Simulation summary

Task: estimate the PBEsol result for chalcopyrite BeGeP2 (+3% strain along [001], no Poisson relaxation).
Answer: calculated smallest valence-to-conduction band gap at the same k-point 1.262 eV

Q: What does PBE give for WO3 in #221 (-3% equibiaxial strain in (110))?
A: The ρ is 7.091 g cm⁻³, the average nearest-neighbour interatomic distance is 1.886 Å, the shortest bond length from W to its first coordination sphere is 1.860 Å, the longest center-to-vertex distance in the W coordination polyhedron is 1.912 Å and the out-of-plane strain normal to (110) is 2.341 %.
Measurements on unstrained WO3 (P21/c) find a density of 7.16 g/cm³ (crystalline, approximate).

Task: estimate the PET-MAD-S 1.6 (machine-learned potential) result for Y2Sc3N5 in Immm.
Answer: bulk modulus B0 167 GPa

Task: estimate the PBE result for TiRuO4 in #14 (+3% equibiaxial strain in (010)).
Answer: average DOS within approximately ±0.4 eV of the Fermi level 0.656 states/eV per atom, spin polarization near EF -16.20 %, largest single-site spin moment (m_max) 0.273 Bohr magnetons, E_strain 20.36 meV/atom and average in-plane stress (tensile positive) 10.72 GPa

Q: What does PBE give for In3Al2N5 in R3m (on the lattice of In3Ga2N5)?
A: The electron effective mass is 0.06 m_0.

Task: estimate the LDA result for Sn3S2Se in I4/mmm.
Answer: calculated band gap 0.0 eV

Task: estimate the MACE-MPA-0 (machine-learned potential) result for Re2FeCu in Pmm2.
Answer: bulk modulus B0 264 GPa

Q: What does PBE give for hexagonal close-packed Cd (-1% equibiaxial strain in (0001))?
A: The unit-cell parameter a is 3.005 Å, the unit-cell parameter c is 5.721 Å, the ρ is 8.345 g cm⁻³, the average nearest-neighbour interatomic distance is 3.005 Å, the shortest bond length from Cd to its first coordination sphere is 3.005 Å and the longest center-to-vertex distance in the Cd coordination polyhedron is 3.345 Å.
In experiments on unstrained Cd (distorted hexagonal, P63/mmc), the density is 8.65 g/cm³. In experiments on unstrained Cd (hcp, P63/mmc), a = 2.98, c = 5.63 Å (298 K).

Q: What does PBEsol give for Mg3Y2In3 in #187?
A: The enthalpy of formation is 0.0 eV per atom.

Task: estimate the HSE06 result for ZrSSe in #156.
Answer: calculated band gap 1.1 eV
Experimentally, ZrSSe (P-3m1) has a band gap of 1.46 eV (single crystal, n-type, approximate).

Q: What does PBE give for SrAl2HfO6 in #44 (-0.8% equibiaxial strain in (001))?
A: The E_strain is 1.460 meV/atom and the average in-plane stress (tensile positive) is -2.486 GPa.

Q: What does PBE+D3(BJ) give for Sn2VSe3Te3 in #156?
A: The average DOS within approximately ±0.2 eV of the Fermi level is 0.625 states/eV per atom, the spin polarization near EF is 41.52 % and the largest single-site spin moment (m_max) is 1.471 Bohr magnetons.

Task: estimate the PBEsol result for Mn2Co2N in #123 (-1% equibiaxial strain in (110)).
Answer: average DOS within approximately ±0.2 eV of the Fermi level 1.362 states/eV per atom, spin polarization near EF 17.92 %, largest single-site spin moment (m_max) 1.663 Bohr magnetons, E_strain 2.464 meV/atom and average in-plane stress (tensile positive) -3.835 GPa

Q: What does PW91 give for ordered Cd0.5Zn0.5S0.5Se0.5 in #156 (remark: without LO-TO splitting)?
A: The highest phonon wavenumber at q = 0 (without LO–TO splitting) is 287 cm^-1.

Task: estimate the PBEsol result for Pd3Ga7 in #229.
Answer: enthalpy of formation -0.5 eV per atom

Task: estimate the MACE-MPA-0 (machine-learned potential) result for LuSi2TaO8 in #119.
Answer: single-crystal elastic constant C44 89.52 GPa, Voigt-Reuss-Hill Poisson ratio ν_VRH 0.295, isotropic aggregate VP 7.090 km s⁻¹, polycrystalline shear wave velocity 3.822 km s⁻¹ and θD from elastic constants 569.9 K

Task: estimate the ADP (force field) result for hcp Cu in P63/mmc (+2.4% biaxial strain in the (11-20) plane).
Answer: wavenumber of the lowest-lying optical phonon at the Brillouin zone centre (negative if imaginary) 93.85 cm^-1

Q: What does PET-OMAD-S (machine-learned potential) give for TaNb3N4 in P-6m2 (-1.5% uniaxial strain along [0001])?
A: The average volume per atom is 11 Å^3/atom.

Task: estimate the PET-MAD-S 1.6 (machine-learned potential) result for ordered Hf1.5Zr0.5N in #38 (uniaxial strain ∥ [001]: -2.4%).
Answer: average volume per atom 15 Å^3/atom

Task: estimate the LDA result for MoSeTe in P-6m2 (remark: doubtful).
Answer: electron effective mass 0.66 m_0

Task: estimate the PBE+U result for Na11Ag3Mn2O9 in #143.
Answer: unit-cell parameter a 6.794 Å and unit-cell parameter c 9.379 Å

Q: What does r2SCAN give for Ta2Nb4C3 in C2/m (C2/m order with 50% unlike pairs)?
A: The average DOS within approximately ±0.2 eV of the Fermi level is 0.240 states/eV per atom.

Task: estimate the PET-OMat-S (machine-learned potential) result for Hf2ZrMoN4 in #10.
Answer: bulk modulus B0 262 GPa

Task: estimate the r2SCAN result for Zr2Nb3N5 in #166 (external pressure of 1.5 GPa).
Answer: average volume per atom 11 Å^3/atom

Task: estimate the PBE result for ordered AlTa0.5Nb0.5O4 in #82.
Answer: ρ 6.404 g cm⁻³, average nearest-neighbour interatomic distance 1.833 Å, unit-cell parameter a 4.796 Å, unit-cell parameter c 10.28 Å and Al-site bond length averaged over the 8 nearest neighbours 2.230 Å

Q: What does optB88-vdW give for Cu3CdGe4O8 in #6 (remark: doubtful: it includes the strain energy of another functional's geometry)?
A: The enthalpy of formation is -0.9 eV per atom.

Q: What does PBE+SOC give for Cd3Al in #123 (lattice parameters set to Ga3Al values)?
A: The average DOS within approximately ±0.2 eV of the Fermi level is 0.367 states/eV per atom.

Q: What does MACE-MPA-0 (machine-learned potential) give for MgGeZn2O4 in #8?
A: The enthalpy of formation is -1.7 eV per atom.

Q: What does PET-OMat-S (machine-learned potential) give for InGaAlP3 in #156 (+3% equibiaxial strain in (0001))?
A: The average volume per atom is 24 Å^3/atom.

Task: estimate the CHGNet 0.3.0+D3(BJ) (machine-learned potential) result for Cs2InAuBr6 in #225.
Answer: average volume per atom 33 Å^3/atom

Q: What does PET-OMAD-S+D3(BJ) (machine-learned potential) give for cubic perovskite CsCdCl3 (+2% equibiaxial strain in (001))?
A: The E_strain is 5.264 meV/atom and the average in-plane stress (tensile positive) is 1.458 GPa.

Task: estimate the PBEsol result for a sheet of WSSe (remark: without LO-TO splitting).
Answer: highest phonon wavenumber at q = 0 (without LO–TO splitting) 419 cm^-1